Computed values

Mn5Co in Amm2; PET-OMat-S (machine-learned potential) (remark: without LO-TO splitting); highest optical phonon frequency at Γ: 279 1/cm
MnAuAg in I4mm; PBEsol+DMFT; largest local d moment surviving at long times in the paramagnet: 3.833 Bohr magnetons; highest instantaneous on-site magnetic moment of the d electrons: 3.920 Bohr magnetons
LiSe in P6₃/mmc; MACE-MPA-0 (machine-learned potential); single-crystal elastic constant C44: 5.84 GPa; Poisson's ratio (Voigt–Reuss–Hill average): 0.345
NaSScSe in R3m; optB88-vdW; electron effective mass m*: 0.71 mₑ